Computed values

We ran DFT-PBEsol on the band of the Mo-Cl stretch of Cl bonded to Mo (one mode per cell) at the reacting site after the step MoO2Cl2 → MoOCl2* + O* on bare Ru(0001) (1.0 nm² cell) (remark: not checked against measurements; the product may have lower forms) and found that its infrared intensity I⊥ (per cell, field perpendicular to the surface plane) is 31 km/mol.